Calculated properties

When Cd2GeO4 [I4/mmm] is calculated with HSE06+BSE, the median of the energy distribution of optical transitions is 7.821 eV.